Calculated properties

* wurtzite-type ZnO, (0001) film at +2% biaxial strain, lowest unconstrained path found for polarization reversal in 48 formula units: HSE06 on r2SCAN+rVV10 geometries (remark: not checked against measurements) polarization switching barrier 53.5 meV per formula unit
* amorphous Ga-Zn oxide (Ga:Zn = 1:2), Zn atom (with a share of the trapped electrons; neighbours O at 2.05, 2.14 and 2.14 Å; nearest metal Ga at 2.46 Å; 2.31 Å from the defect) at interstitial H (charge -1; as a hydroxyl; nearest metals Ga at 2.3 Å, Zn at 2.3 Å, Zn at 2.4 Å, Zn at 2.6 Å and Zn at 2.7 Å): HSE06 on r2SCAN geometries (remark: such values missed their lab check; a learned potential made the glass; metals trap two of the electrons, and in HSE06 such forms are almost never as stable as charge +1; includes a lasting rearrangement of the glass) ⁶⁷Zn quadrupole coupling C_Q (eQV_zz/h) -27.2 MHz, electric-field-gradient (EFG) asymmetry η 0.53